Within PET-OMat-S (machine-learned potential), CuAl4Si [R-3m] is found to have an elastic constant C44 of 26.01 GPa, a Hill-averaged Poisson ratio of 0.331, a polycrystalline longitudinal sound velocity of 6.113 km s⁻¹, a S-wave velocity of the polycrystalline material of 3.075 km s⁻¹ and a ΘD (elastic) of 399.3 K.
Within PET-MAD-S 1.6 (machine-learned potential), CsGaPH [P3m1, #156] is found to have an elastic constant C44 of 27.23 GPa, a Hill-averaged Poisson ratio of 0.259, a polycrystalline longitudinal sound velocity of 4.026 km s⁻¹, a S-wave velocity of the polycrystalline material of 2.298 km s⁻¹ and a ΘD (elastic) of 267.9 K.
Within SevenNet-0 (machine-learned potential), SrCuGe₂Si [I4mm, #107] is found to have an elastic constant C44 of 18.65 GPa, a Hill-averaged Poisson ratio of 0.386, a polycrystalline longitudinal sound velocity of 3.985 km s⁻¹, a S-wave velocity of the polycrystalline material of 1.717 km s⁻¹ and a ΘD (elastic) of 214.2 K.
KLi₂AsS₄ [I4̄2m, #121] was studied in PET-MAD-S 1.6 (machine-learned potential), where its elastic constant C44 equals 17.72 GPa, its frequency of the highest optical mode at Γ in the computed cell equals 403.3 cm⁻¹, its Hill-averaged Poisson ratio equals 0.258, its polycrystalline longitudinal sound velocity equals 4.755 km s⁻¹, its S-wave velocity of the polycrystalline material equals 2.717 km s⁻¹ and its ΘD (elastic) equals 318.9 K.
Within rVV10, W₂STe₃ [P3̄m1, #164] is found to have an elastic constant C44 of 14.33 GPa and a Hill-averaged Poisson ratio of 0.226.
Within MACE-MPA-0 (machine-learned potential), Cu2TiAs2 [P-3m1] is found to have an elastic constant C44 of 38.37 GPa, a Hill-averaged Poisson ratio of 0.328, a polycrystalline longitudinal sound velocity of 4.785 km s⁻¹, a S-wave velocity of the polycrystalline material of 2.422 km s⁻¹ and a ΘD (elastic) of 318.9 K.
Within PET-OMAD-S (machine-learned potential), AlSiP [R3m, #160] is found to have an elastic constant C44 of 37.88 GPa, a Hill-averaged Poisson ratio of 0.276, an empirically predicted hardness HV of 6.673 GPa, a polycrystalline longitudinal sound velocity of 7.824 km s⁻¹, a S-wave velocity of the polycrystalline material of 4.352 km s⁻¹ and a ΘD (elastic) of 528.0 K.
Within MACE-MPA-0+D3(BJ) (machine-learned potential), Ba3HfSnPbO9 [P3m1] is found to have an elastic constant C44 of 84.65 GPa, a Hill-averaged Poisson ratio of 0.257, a polycrystalline longitudinal sound velocity of 5.601 km s⁻¹, a S-wave velocity of the polycrystalline material of 3.205 km s⁻¹ and a ΘD (elastic) of 429.9 K.
Rh₃In₄ [R3̄m, #166] was studied in MACE-MPA-0 (machine-learned potential), where its elastic constant C44 equals 42.06 GPa, its Hill-averaged Poisson ratio equals 0.305, its polycrystalline longitudinal sound velocity equals 4.199 km s⁻¹, its S-wave velocity of the polycrystalline material equals 2.224 km s⁻¹ and its ΘD (elastic) equals 277.9 K.
Ge2SeTe [R3m] was studied in LDA, where its elastic constant C44 equals 11.87 GPa and its Hill-averaged Poisson ratio equals 0.308.
Sc4InGaC2 [P-6m2] was studied in SevenNet-l3i5 (machine-learned potential), where its elastic constant C44 equals 49.59 GPa, its Hill-averaged Poisson ratio equals 0.270, its polycrystalline longitudinal sound velocity equals 5.740 km s⁻¹, its S-wave velocity of the polycrystalline material equals 3.223 km s⁻¹ and its ΘD (elastic) equals 406.4 K.
Ga₂Al₂BSb₅ [R3m, #160] was studied in PET-OMAD-S (machine-learned potential), where its elastic constant C44 equals 25.19 GPa, its Hill-averaged Poisson ratio equals 0.280, its empirically predicted hardness HV equals 4.289 GPa, its polycrystalline longitudinal sound velocity equals 4.273 km s⁻¹, its S-wave velocity of the polycrystalline material equals 2.361 km s⁻¹ and its ΘD (elastic) equals 262.8 K.
Within MACE-MPA-0 (machine-learned potential), In3GaAs3Sb [R3m] is found to have an elastic constant C44 of 18.30 GPa, a Hill-averaged Poisson ratio of 0.313, an empirically predicted hardness HV of 3.216 GPa, a polycrystalline longitudinal sound velocity of 3.837 km s⁻¹, a S-wave velocity of the polycrystalline material of 2.003 km s⁻¹ and a ΘD (elastic) of 215.3 K.
Within PET-MAD-S 1.6 (machine-learned potential), Ti₂TaIr [P4₂/mmc, #131] is found to have an elastic constant C44 of 71.71 GPa, a Hill-averaged Poisson ratio of 0.332, a polycrystalline longitudinal sound velocity of 4.605 km s⁻¹, a S-wave velocity of the polycrystalline material of 2.309 km s⁻¹ and a ΘD (elastic) of 305.0 K.
Within MACE-MPA-0 (machine-learned potential), AuCu₂Zn [I4̄m2, #119] is found to have an elastic constant C44 of 54.48 GPa, a Hill-averaged Poisson ratio of 0.366, a polycrystalline longitudinal sound velocity of 3.903 km s⁻¹, a S-wave velocity of the polycrystalline material of 1.792 km s⁻¹ and a ΘD (elastic) of 249.2 K.
Within r2SCAN, CaRh₂O₆ [P3̄1m, #162] (remark: doubtful) is found to have an elastic constant C44 of 38.22 GPa, a Hill-averaged Poisson ratio of 0.376, a polycrystalline longitudinal sound velocity of 5.477 km s⁻¹, a S-wave velocity of the polycrystalline material of 2.445 km s⁻¹ and a ΘD (elastic) of 352.7 K.
Within PET-OMat-S (machine-learned potential), RbNaLi₂Se₂ [P4mm, #99] is found to have an elastic constant C44 of 6.27 GPa, a Hill-averaged Poisson ratio of 0.269, a polycrystalline longitudinal sound velocity of 3.318 km s⁻¹, a S-wave velocity of the polycrystalline material of 1.864 km s⁻¹ and a ΘD (elastic) of 210.0 K.
Within GFN1-xTB (tight binding), In₄AlP₅ [R3m, #160] is found to have an elastic constant C44 of 23.85 GPa, a Hill-averaged Poisson ratio of 0.326, an empirically predicted hardness HV of 4.023 GPa, a polycrystalline longitudinal sound velocity of 4.962 km s⁻¹, a S-wave velocity of the polycrystalline material of 2.522 km s⁻¹ and a ΘD (elastic) of 286.2 K.
Within PBEsol, Cs₂MgBr₄ [I4/mmm, #139] is found to have an elastic constant C44 of 3.86 GPa, a Hill-averaged Poisson ratio of 0.310, a polycrystalline longitudinal sound velocity of 2.601 km s⁻¹, a S-wave velocity of the polycrystalline material of 1.366 km s⁻¹ and a ΘD (elastic) of 138.1 K.
Within PBEsol, LiTiPtTl [F4̄3m, #216] is found to have an elastic constant C44 of 77.57 GPa, a Hill-averaged Poisson ratio of 0.338, a polycrystalline longitudinal sound velocity of 4.068 km s⁻¹, a S-wave velocity of the polycrystalline material of 2.012 km s⁻¹ and a ΘD (elastic) of 267.0 K.
Within SevenNet-l3i5 (machine-learned potential), BaAu3Si [I4mm] is found to have an elastic constant C44 of 23.21 GPa, a Hill-averaged Poisson ratio of 0.363, a polycrystalline longitudinal sound velocity of 2.896 km s⁻¹, a S-wave velocity of the polycrystalline material of 1.342 km s⁻¹ and a ΘD (elastic) of 157.4 K.
Within PET-OMat-S (machine-learned potential), ScSi₂NbO₈ [I4̄m2, #119] is found to have an elastic constant C44 of 99.57 GPa, a Hill-averaged Poisson ratio of 0.295, a polycrystalline longitudinal sound velocity of 9.026 km s⁻¹, a S-wave velocity of the polycrystalline material of 4.870 km s⁻¹ and a ΘD (elastic) of 733.7 K.
Mg2AgInSe4 [I-42m] was studied in PET-OMat-S (machine-learned potential), where its elastic constant C44 equals 20.43 GPa, its Hill-averaged Poisson ratio equals 0.352, its polycrystalline longitudinal sound velocity equals 3.802 km s⁻¹, its S-wave velocity of the polycrystalline material equals 1.815 km s⁻¹ and its ΘD (elastic) equals 200.4 K.
CoPdAs [F-43m] was studied in SOGGA, where its elastic constant C44 equals 48.53 GPa and its Hill-averaged Poisson ratio equals 0.445.
YMn₂Pb₂ [I4/mmm, #139] was studied in PET-OMat-S (machine-learned potential) (remark: not the ground state), where its elastic constant C44 equals 24.45 GPa and its Hill-averaged Poisson ratio equals 0.296.
Within MACE-MPA-0 (machine-learned potential), Hf3ZrC2S2 [P3m1] is found to have an elastic constant C44 of 110.0 GPa, a Hill-averaged Poisson ratio of 0.238, a polycrystalline longitudinal sound velocity of 5.764 km s⁻¹, a S-wave velocity of the polycrystalline material of 3.380 km s⁻¹ and a ΘD (elastic) of 451.7 K.
Within PET-OMat-S (machine-learned potential), Y₃ZnNiCuAl₃ [P6̄, #174] is found to have an elastic constant C44 of 58.06 GPa, a Hill-averaged Poisson ratio of 0.308, a polycrystalline longitudinal sound velocity of 4.927 km s⁻¹, a S-wave velocity of the polycrystalline material of 2.595 km s⁻¹ and a ΘD (elastic) of 322.2 K.
Within Stillinger-Weber (force field), Zn₅STe₄ [R3m, #160] is found to have an elastic constant C44 of 23.16 GPa, a Hill-averaged Poisson ratio of 0.329, a polycrystalline longitudinal sound velocity of 4.394 km s⁻¹, a S-wave velocity of the polycrystalline material of 2.218 km s⁻¹ and a ΘD (elastic) of 248.2 K.
Ca₃Cd₂ [P3̄m1, #164] was studied in PBEsol, where its elastic constant C44 equals 15.65 GPa, its Hill-averaged Poisson ratio equals 0.280, its polycrystalline longitudinal sound velocity equals 3.603 km s⁻¹, its S-wave velocity of the polycrystalline material equals 1.991 km s⁻¹ and its ΘD (elastic) equals 209.3 K.
BaIn2P2 [R-3m] was studied in PET-OMAD-S (machine-learned potential), where its elastic constant C44 equals 29.39 GPa, its Hill-averaged Poisson ratio equals 0.253, its polycrystalline longitudinal sound velocity equals 4.142 km s⁻¹, its S-wave velocity of the polycrystalline material equals 2.381 km s⁻¹ and its ΘD (elastic) equals 261.3 K.
Within MACE-MPA-0 (machine-learned potential), MgBeGe₂As₄ [I4̄, #82] is found to have an elastic constant C44 of 36.89 GPa, a Hill-averaged Poisson ratio of 0.310, a polycrystalline longitudinal sound velocity of 4.880 km s⁻¹, a S-wave velocity of the polycrystalline material of 2.561 km s⁻¹ and a ΘD (elastic) of 300.1 K.
SrPb2SnO [P4/mmm] was studied in HSE06, where its elastic constant C44 equals 29.10 GPa, its Hill-averaged Poisson ratio equals 0.266, its polycrystalline longitudinal sound velocity equals 3.397 km s⁻¹, its S-wave velocity of the polycrystalline material equals 1.918 km s⁻¹ and its ΘD (elastic) equals 215.5 K.